Simulation summary

(0001) surface of β-Si3N4 with NH2 and NH coverages of 6.0 and 6.0 nm⁻², surface N atom (bonded to 3 Si; 1.2 Å below the surface's top heavy atom; one of 3 alike) by HSE06 ΔSCF on r2SCAN+rVV10 geometries (remark: its lab check passed, but had no case like this) => nitrogen 1s ionisation energy referred to the vacuum level and calibrated against one measured line 400.61 eV, ΔBE(N 1s) vs. the substrate peak 0.17 eV